Simulation summary

Ga2Al2Se3S (P3m1), at 4 GPa; LDA; V/N: 21.0 Å^3/atom
ordered In0.25Al0.75Sb0.25As0.75 (P1); LC-ωPBE; V/N: 24.7 Å^3/atom